Calculated properties

With r²SCAN, we obtain for the complex formed by a Mg-on-Hf substitution and a S-on-O substitution (Mg(Hf)–S(O)) in monoclinic HfO₂ (space group P2₁/c) (charge +2, at a 3-fold site of O, C1 symmetry, local vibrational mode: the highest of 2, mainly a stretch of O-S) (remark: its lab check passed, but had no case like this) a harmonic isotope shift for ³²S → ³⁴S at the S atom of the defect of -7.3 cm⁻¹ and a harmonic isotopic shift on replacing ¹⁶O with ¹⁸O at a site 1.57 Å from the defect's S of -35.4 cm⁻¹.
Calculations on a Zn atom (bonded to 2 C, and to Ru of the surface) of intact adsorbed ZnMe2 on O-precovered Ru(0001) (0.25 ML, hcp sites, 2×2) (θ = 0.99 nm⁻²) with r2SCAN on r2SCAN+rVV10 geometries (remark: at best metastable, as a reacted form is lower) yield a ground-state Bader charge of Zn of 0.82 e, a Bader charge of Zn with the core hole (hole charge included) of 1.27 e and a Bader electrons gained by the adsorbate upon core-hole creation (overestimates the charge transfer) of 0.45.
Calculations on the complex formed by a C-on-O substitution and a Si-on-Hf substitution (C(O)–Si(Hf)) in ordered Hf₀.₅Zr₀.₅O₂ (space group Pc) (polar orthorhombic phase, Hf and Zr in alternate (001) planes, charge +2, at a 4-fold site of O, C1 symmetry, local vibrational mode: the 2nd highest of 3, mainly a stretch of O-Si) with r²SCAN (remark: its lab check passed, but had no case like this; may lie within the host's longitudinal optical band) yield a Δω_harm (¹²C→¹³C at defect C) of -0.9 cm⁻¹, an isotopic shift Δν in the harmonic approximation (³⁰Si relative to ²⁸Si at the Si atom of the defect) of -5.6 cm⁻¹ and a harmonic isotopic shift on replacing ¹⁶O with ¹⁸O at a site 1.69 Å from the defect's Si of -19.5 cm⁻¹.
With harmonic transition-state theory on rev-vdW-DF2, we obtain for the reaction N2O* → NO* + N* on Mo(110) precovered with 8.9 Cl per nm² (1.12 nm² cell) (remark: this method missed its lab check on clean surfaces' barriers; the layer rearranges into a higher form than its reference, and a lower one may exist) a log10 kb (s⁻¹ per site, unit coverages) at 300 °C of -4.3 and a log10 γ (reaction probability per gas-phase collision with the surface, no blocking by the layer, 300 °C) of 0.0.
Calculations on the reaction Al(CH3CH(CH2)CH3)* + H* → Al* + CH3CH(CH3)CH3* on Al/Cu-terminated θ-CuAl2(101) with r2SCAN+rVV10//rev-vdW-DF2 (remark: the same calculation in rev-vdW-DF2 missed its lab check) yield a transition-state energy relative to the separately adsorbed reactants of 1.69 eV.
With PBEsol ΔSCF on r2SCAN+rVV10 geometries, we obtain for a C atom (bonded to 3 H and C; C-C 1.54 Å; one of 3 alike) of intact adsorbed W(NtBu)2(NMe2)2 on bare β-Si3N4(0001) (coverage 0.67 per nm²) (remark: its lab check passed, but had no case like this; the surface is metastable, as it has a lower form; partly dissociated, with a bond stretched by over 18%) a C 1s binding energy (referenced to the vacuum level of the adsorbate-free surface, calibrated to one measured line) of 290.99 eV.
With r2SCAN+rVV10, we obtain for the reaction Si-OH + CH3OH → Si-OCH3 + H2O of one molecule with one Si-OH bond in amorphous SiO₂ with one OH group per six Si atoms (Si₃₆O₇₅H₆ model) (at one 1.62 Å bond selected for low product energy, attacked Si coordinated by 4 O, leaving O by 1 H and 1 Si, Si–O–H angle 115°) (remark: this method missed its lab check on reaction energies; the glass is a bond-switching model) a ΔGr (byproduct removed to the gas phase, T = 25 °C, pi = 1 bar for every gas) of -0.16 eV, a ΔGr (byproduct removed to the gas phase, T = 400 °C, pi = 1 bar for every gas) of -0.13 eV and a ΔGr (byproduct removed to the gas phase, T = 900 °C, pi = 1 bar for every gas) of -0.10 eV.
With binary-encounter-Bethe (BEB) theory on G0W0 levels//ωB97X-D3(BJ), we obtain for gaseous BH3 (name: borane) (remark: this method missed its lab check) a peak total electron-impact ionisation cross-section of 3.23 Å².
Calculations on nitrogen on the oxygen site near the interface of a-SiO₂ on a-InGaZnO₄ (0.3 Å into the amorphous SiO2 from interface 1, at a site bonded to 1 In + 1 Si + 1 Zn, Fermi level at the VBM of amorphous InGaZnO4, against N2 molecules and O2 molecules) with r²SCAN (remark: one site in one model; includes a wider rearrangement of the stack; not checked against measurements) yield a ΔEf, charge state +1 of 3.73 eV.
With r2SCAN+rVV10//rev-vdW-DF2, we obtain for SiH4 adsorbed on Co/Si-terminated CoSi(100) precovered with 3.4 CH2CHCH2 per nm² (1.17 nm² cell) (remark: the same calculation in rev-vdW-DF2 missed its lab check on clean surfaces; the layer rearranges into a higher form than its reference, and a lower one may exist; it may split as it lands; the slab's lower magnetic state isn't used) an E_ads (negative if bound) of -1.04 eV and a shift in adsorption energy vs. the clean surface (positive if weaker) of 0.28 eV.
With r2SCAN + T-matrix and Boltzmann transport, we obtain for a Mn-on-Ga substitution (Mn(Ga)) in monoclinic Ga₂O₃ (octahedral Ga site, charge state +1, 3 unpaired electrons, no free-carrier scattering, 1×10²⁰ cm⁻³, direction-averaged) (remark: this method missed its lab check on dopants that give free carriers; the defect's scattering is probably a little low; leaves out scattering by the defect's spin or reorientation) a kL (T = 300 K, boundary scattering length 20 nm) of 5.85 W/(m K), a kL (T = 300 K, boundary scattering length 100 nm) of 9.62 W/(m K) and a kL (T = 300 K, boundary scattering length 1000 nm) of 14.7 W/(m K).
Calculations on a Zn atom (bonded to 4 O; 3.86 Å from the defect) at an O vacancy holding one H (charge -1; as H on metal; the missing O was bonded to 3 In and 1 Zn; nearest metals In at 1.9 Å, Zn at 2.2 Å, In at 2.3 Å, In at 2.5 Å and Ga at 3.2 Å) in a-InGaZnO (In:Ga:Zn = 4:1:1) with HSE06 on r2SCAN geometries (remark: such values missed their lab check; a learned potential made the glass; it may ionize in a larger cell; metals trap two of the electrons, and in HSE06 such forms are almost never as stable as charge +1) yield a ⁶⁷Zn NQCC (C_Q) of -28.7 MHz.
With r²SCAN, we obtain for a free-standing (110) slab, 1.3 nm thick, of Al₃Sc intermetallic (space group Pm3̄m) (9-atomic-layer slab, Al termination on both surfaces, ordered F overlayer adsorbed on the upper one at a coverage of 4.2 atoms/nm², 300 K, current ∥ [001]) (remark: not checked against measurements) a ballistic conductance per unit width at E − EF = -0.2 eV of 9.54 G₀/nm, a ballistic conductance per unit width at E − EF = -0.1 eV of 10.1 G₀/nm, a ballistic conductance per unit width at E − EF = +0.1 eV of 8.70 G₀/nm and a ballistic conductance per unit width at E − EF = +0.2 eV of 8.22 G₀/nm.
Calculations on the band of the antisymmetric Al-N stretch of NH bonded to three Al (9 modes per cell) on (OH + H)/AlN(101̄0) at full coverage (one OH atop each surface Al, one H atop each surface N) (0.9 nm² supercell) with r2SCAN+rVV10 yield an intensity-weighted band center in the harmonic approximation of 655 cm⁻¹ and a harmonic frequency ω of the deuterated analog (D for H) of 609 cm⁻¹.
With r2SCAN+rVV10, we obtain for a free-standing (001) slab of antipolar orthorhombic (Pbca) ZrO₂ with 6 cation layers (Miller indices referred to a 10.1 × 5.3 × 5.1 Å cell, under -1.5% biaxial strain, clean surfaces) (remark: not checked against measurements; it may have no barrier to the lower form; only metastable) a surface stress fxx (x along the 5.18 Å cell edge, tensile > 0) of 2.10 N/m, a surface stress σs perpendicular to the 5.18 Å cell vector (negative if compressive) of 2.15 N/m and a magnitude of the shear component of the surface stress along the 5.18 Å axis of 0.00 N/m.
With PBEsol ΔSCF on r2SCAN+rVV10 geometries, we obtain for a Cl atom (bonded to B; one of 3 alike) of intact adsorbed BCl3 on Si0.5Ge0.5(100), with OH on each dimer's Si and H on its Ge, on alternate sides of the row (coverage 0.82 per nm²) (remark: its lab check passed, but had no case like this; one random arrangement of the alloy) a Cl 2p3/2 binding energy (referenced to the vacuum level of the adsorbate-free surface, calibrated to one measured line) of 203.80 eV.
Calculations on interstitial Fe in alpha-quartz GeO2 (space group P3121) with DD-RSH-CAM (remark: a lower state may be missing; less sure for a partly filled d or f shell; the host's gap may be too wide; this method missed its lab check) yield a trap level Et − Ev (3+/2+) of 2.71 eV, a trap depth Ec − Et (3+/2+) of 5.67 eV, a trap level Et − Ev (2+/0) of 6.35 eV, a trap depth Ec − Et (2+/0) of 2.02 eV, a trap level Et − Ev (0/2-) of 7.56 eV and a trap depth Ec − Et (0/2-) of 0.81 eV.
With r²SCAN, we obtain for Sbᵢ migration in RuSi (ruthenium silicide) (space group Pm3̄m) (remark: not checked against measurements) an Em (3D) of 2.54 eV and a formation energy of the highest transition state for Sb migration, referenced to bulk Sb of 11.90 eV.
Calculations on the complex formed by a substitutional Pt impurity and a substitutional S impurity (Pt(Si)–S(Si)) in Si (charge -1, spin 1/2, about Cs symmetry, nucleus: Si with 4 Si at 2.36 to 2.37 Å, 5.96 Å from the atom with the most spin, mean of 2 alike) with DD-PBE0 on HSE06 geometries (remark: this charge is never the stable one; the isotropic part lacks core polarization) yield a Fermi-contact hyperfine coupling a for silicon-29 of -29.3 MHz and an A_dip(²⁹Si) (A∥ = A_iso + 2A_dip) of -3.84 MHz.
With LAK on r2SCAN geometries, we obtain for an O atom (bonded to 3 Ga at 1.82 to 1.91 Å) in amorphous Ga-Zn-O with Ga:Zn = 5:1 (quenched, defect-free, sample ID 5) (remark: such values missed their lab check; a learned potential made the glass) a nuclear quadrupole coupling constant C_Q of ¹⁷O of 5.76 MHz.
Calculations on He interstitial at the 1/2⟨110⟩ edge dislocation in Rh (space group Fm3̄m) (slip vector 1/2⟨110⟩ on (111), line sense along ⟨112⟩, one defect per 9.3 Å of dislocation length) with PBEsol yield a dNN(He) at the dislocation core of 1.84 Å, a Löwdin atomic charge of He at the dislocation core of 0.14 e, a distance r from the core center, most stable site of 4.2 Å and a percentage excess in Voronoi volume at its preferred site in the pristine core of 3.5 %.
Calculations on gaseous PH2(NiPr2) (name: (diisopropylamino)phosphine) with binary-encounter-Bethe (BEB) theory on Hartree-Fock orbitals with an ωB97M-V threshold (remark: not checked against measurements) yield a σ_ion (total, electron impact, 10 eV) of 0.400 Å², a σ_ion (total, electron impact, 12 eV) of 1.14 Å², a σ_ion (total, electron impact, 15 eV) of 2.90 Å², a σ_ion (total, electron impact, 20 eV) of 7.69 Å², a σ_ion (total, electron impact, 30 eV) of 14.9 Å² and a σ_ion (total, electron impact, 50 eV) of 20.9 Å².
Calculations on polar orthorhombic (Pca21) HfO2 with Sc on 6.25% of the cation sites and compensating vacancies on 1.56% of the O sites ((111) film at -1% biaxial strain, one quasi-random Hf30Sc2O63 cell, uniform polarization reversal through the tetragonal structure) with r2SCAN+rVV10 yield a mean anion displacement between the two polarization states, relative to the cations of 0.555 Å and an anion effective charge Z_eff averaged over its displacement of -1.95 e.
With TASK, we obtain for a near-interface V_Si in the HfO₂/SiO₂/Si(110) gate stack (site coordinated to 4 Si in the Si layer, 2.8 Å below its upper (110) interface with SiO₂ (interface 1)) (remark: one site in one model; a metastable level in HSE06; the same calculation in HSE06 missed its lab check) a (-1/-2) charge transition level above the Si VBM of 0.91 eV.